Formula  Space group  Functional  Remark  Result
TiMoS₄  P-6m2, #187  PBE+D3(BJ)  -  density 4.247 g cm⁻³; ⟨dNN⟩ 2.408 Å; cell length a 3.217 Å; c-axis lattice parameter 11.87 Å; ⟨d⟩ from the Ti site to its 6 NNs 2.404 Å
ordered Mg₀.₅Hg₀.₅S  R3m, #160  vdW-DF-cx  without LO-TO splitting  ω_max(Γ) 338 cm-1